Within r2SCAN+rVV10, a gain peak (mostly the O-H stretch of hydrogen-bonded OH bonded to Hf and Si) in the infrared difference spectrum (after less before, reacting groups only, field normal to the surface, 20 cm-1 line width) of the step O-H* + (O)2Hf(NEtMe)2* → (O)3Hf(NEtMe)* + HNEtMe (earlier: Hf(NEtMe)4 binds at O-H and loses NEtMe as HNEtMe, then the grafted group loses NEtMe as HNEtMe to another O-H) on OH-terminated amorphous SiO2 (4.1 OH nm⁻²) (1.5 nm² per periodic cell) (remark: such values missed their lab check in r2SCAN+rVV10; one small patch, and a learned potential made the glass; the product may have lower forms) is found to have a harmonic wavenumber of 3571 cm-1.